formula  system  method  remark  result
amorphous Ga2O3  Ga atom (bonded to 4 O and 1 H; to 4 O without the defect; 1.83 Å from the defect) at interstitial H (charge -1; as H on metal; nearest metals Ga at 1.6 Å, Ga at 1.8 Å, Ga at 3.3 Å, Ga at 3.3 Å and Ga at 3.4 Å)  r2SCAN meta-GGA  such values missed their lab check; a learned potential made the glass; usually not the lowest form at this charge  ⁷¹Ga QCC (C_Q) -18.2 MHz; EFG asymmetry parameter η 0.30
a 3-atom Pd cluster on bare GaAs(110)  lowest form found, unreacted with the surface  r²SCAN+rVV10  this method missed its lab check; an atom lies within the surface; a much lower form may have been missed; rests on an intact structure that is metastable against reacting with the surface; this method wrongly makes the bulk metal magnetic; the heaped form may be barely stable, or a saddle; the flat form isn't level  energy per metal atom referenced to the bulk phase of the metal 0.56 eV
clean Ru(0001)  ordered monolayer of the sulfonic acid C10H5F17O3S (R-SO3H → RSO3* + ½ H2, R = 1H,1H,2H,2H-perfluorodecyl), coverage 3.17 molecules nm⁻², 2 per surface cell  rev-vdW-DF2  -  number of gauche defects in the tails 0 per cell; number of adsorbate–surface bonds averaged over the molecules 3 per molecule; mean bond length between adsorbate O and surface Ru 2.23 Å
bixbyite diindium trioxide  As_O defect, N↑ − N↓ equivalent to 0 μB at q = +3 and 1 μB at q = +2, higher-lying local minimum at q = +3  DD-r²SCAN  it has rearranged away from the named sites; one charge is never the lowest (negative U)  trap level Et − Ev (3+/2+) 2.52 eV; trap depth Ec − Et (3+/2+) 1.00 eV